At the SevenNet-l3i5 (machine-learned potential) level, Ba1 Ni1 Se2 (space group R-3m) shows an elastic stiffness c11 of 20.45 GPa, an elastic stiffness c12 of 120.4 GPa, an elastic stiffness c13 of 50.26 GPa, an elastic stiffness c33 of 72.01 GPa and an elastic stiffness c44 of 20.68 GPa.

At the MACE-MPA-0 (machine-learned potential) level, B2 TiRh (space group Pm-3m) (remark: doubtful: the cell is unstable against strain in DFT) shows an elastic stiffness c11 of 137.9 GPa, an elastic stiffness c12 of 170.3 GPa and an elastic stiffness c44 of 46.41 GPa.

At the PET-OMAD-S (machine-learned potential) level, C3 Ge1 Ti4 (space group P-43m) shows an elastic stiffness c11 of 163.8 GPa, an elastic stiffness c12 of 114.9 GPa and an elastic stiffness c44 of -44.41 GPa.

At the GFN1-xTB (tight binding) level, ZrSi3C4 (space group R3m) (remark: doubtful: the cell is unstable against strain in DFT) shows an elastic stiffness c11 of 319.5 GPa, an elastic stiffness c12 of 110.4 GPa, an elastic stiffness c13 of 81.86 GPa, an elastic stiffness c33 of 312.9 GPa and an elastic stiffness c44 of -15.34 GPa.